CoSi2 (space group Fm-3m), free-standing 1.24 nm thick (100) film, 9 atomic layers, both faces Si-terminated | r2SCAN meta-GGA | relaxed interlayer spacing (layers 1 and 2 from the top): 1.293 Å | relaxed interlayer spacing (layers 2 and 3 from the top): 1.344 Å | relaxed interlayer spacing (layers 3 and 4 from the top): 1.312 Å
Ir (space group Fm-3m), free-standing 1.78 nm thick (111) film, 8 atomic layers, with 7.8 F atoms/nm² adsorbed in an ordered layer on the top face | r2SCAN meta-GGA | relaxed interlayer spacing (layers 1 and 2 from the top): 2.163 Å | relaxed interlayer spacing (layers 2 and 3 from the top): 2.223 Å | relaxed interlayer spacing (layers 3 and 4 from the top): 2.231 Å
NiAl (nickel monoaluminide) (space group Pm-3m, No. 221), freestanding 1.42-nm-thick (110)-oriented thin film, 7 ML thick | r2SCAN meta-GGA | relaxed interlayer spacing (layers 1 and 2 from the top): 2.016 Å | relaxed interlayer spacing (layers 2 and 3 from the top): 2.013 Å | relaxed interlayer spacing (layers 3 and 4 from the top): 2.032 Å
RuAl (ruthenium aluminide) (space group Pm-3m, No. 221), freestanding 1.04-nm-thick (100)-oriented thin film, 7 atomic layers, Al-terminated on both sides, ordered H adlayer of 5.6 atoms/nm² on the top surface | r2SCAN meta-GGA | relaxed interlayer spacing (layers 1 and 2 from the top): 1.385 Å | relaxed interlayer spacing (layers 2 and 3 from the top): 1.516 Å | relaxed interlayer spacing (layers 3 and 4 from the top): 1.493 Å